Calculated properties

Co2SiP (space group P21/c, monoclinic), (210) face, slab: large
functional: r2SCAN meta-GGA
energy of adsorption of H2O (r²SCAN meta-GGA): -0.67 eV
energy of adsorption of NH3 (r²SCAN meta-GGA): -1.32 eV
r²SCAN relative adsorption energy ΔΔE_ads(H2O − NH3): 0.65 eV

TaAg55Al8 (space group P4/mmm, tetragonal), (201) face, slab: large
functional: r2SCAN meta-GGA
energy of adsorption of H2O (r²SCAN meta-GGA): -0.81 eV
energy of adsorption of NH3 (r²SCAN meta-GGA): -1.27 eV
r²SCAN relative adsorption energy ΔΔE_ads(H2O − NH3): 0.45 eV